DFT results

compound & space group & system & functional & remark & result \\
\hline
LaRhPdSbAs & P4/nmm, tetragonal & -1.5% equibiaxial strain in (001) & r²SCAN+rVV10 & doubtful & mean density of states in a window of roughly ±0.2 eV centred on EF 0.396 states/eV per atom \\
Ti2Ir6B & Fm-3m, cubic & - & r²SCAN & - & mean density of states in a window of roughly ±0.2 eV centred on EF 0.344 states/eV per atom \\
1T-HfTe2 & P-3m1, trigonal & - & LDA & - & mean density of states in a window of roughly ±0.2 eV centred on EF 0.285 states/eV per atom; Fermi velocity averaged over the Fermi surface 4.241 10⁵ m/s \\
Zr6RuCd2 & P-62m, hexagonal & - & OFR2 & - & mean density of states in a window of roughly ±0.2 eV centred on EF 1.155 states/eV per atom \\
B20 PtAl & P213 & -2.4% uniaxial strain along [001], other dimensions held & PBEsol & - & mean density of states in a window of roughly ±0.2 eV centred on EF 0.192 states/eV per atom; ΔE vs. the undeformed cell 9.055 meV per atom; stress along the uniaxial loading direction (positive for tension) -8.418 GPa \\
L21 Co2FeSi & - & [001], [110] shear strain component = +5.4% & optPBE-vdW & doubtful: the average over energy may be far from the value at the Fermi level itself, and can even change the other way & mean density of states in a window of roughly ±0.2 eV centred on EF 1.190 states/eV per atom \\
Al3PtAu2 & P4/mmm, tetragonal & - & r²SCAN & - & mean density of states in a window of roughly ±0.2 eV centred on EF 0.242 states/eV per atom \\
YbCu2 & Fd-3m, cubic & - & r²SCAN-L & - & mean density of states in a window of roughly ±0.2 eV centred on EF 0.698 states/eV per atom \\
Ca2Pt2Zn & Immm, orthorhombic & - & vdW-DF3-opt2 & - & mean density of states in a window of roughly ±0.2 eV centred on EF 0.401 states/eV per atom \\
SrCa2Sn4 & Immm & - & PBEsol+SOC & - & mean density of states in a window of roughly ±0.2 eV centred on EF 0.467 states/eV per atom \\
Pt3Sn & Fm-3m, cubic & - & HSE06 & - & mean density of states in a window of roughly ±0.2 eV centred on EF 0.333 states/eV per atom; Fermi velocity averaged over the Fermi surface 10.51 10⁵ m/s \\
TiPdAu & I4mm & -3% uniaxial strain along [110] & PBEsol & - & mean density of states in a window of roughly ±0.2 eV centred on EF 0.508 states/eV per atom; Fermi velocity averaged over the Fermi surface 3.710 10⁵ m/s; ΔE vs. the undeformed cell 12.48 meV per atom; stress along the uniaxial loading direction (positive for tension) -8.166 GPa \\
Os2Fe4GaSn & Amm2, orthorhombic & -2.4% equibiaxial strain in (010) & PBEsol & - & mean density of states in a window of roughly ±0.2 eV centred on EF 0.954 states/eV per atom; electron spin polarization in an energy window around EF -25.50 %; largest on-site spin moment 2.112 μB; ΔE vs. the undeformed cell 15.47 meV per atom; mean in-plane stress (negative in compression) -7.468 GPa \\
La3Ru2Si3 & C2/m, monoclinic & - & HSE03 & - & mean density of states in a window of roughly ±0.2 eV centred on EF 0.327 states/eV per atom \\
Mg2Ti4CN & P-3m1, trigonal & uniaxial [0001] strain of -3%, laterally clamped & r²SCAN & - & mean density of states in a window of roughly ±0.2 eV centred on EF 0.589 states/eV per atom; ΔE vs. the undeformed cell 9.716 meV per atom; stress along the uniaxial loading direction (positive for tension) -6.922 GPa \\
CdSiN2 & R-3m, rhombohedral & same cell size and shape as CdCN2 & r²SCAN & - & mean density of states in a window of roughly ±0.2 eV centred on EF 0.144 states/eV per atom; second-order elastic constant C11 195.8 GPa; second-order elastic constant C12 130.7 GPa; second-order elastic constant C13 205.5 GPa; second-order elastic constant C33 316.3 GPa; second-order elastic constant C44 -67.43 GPa \\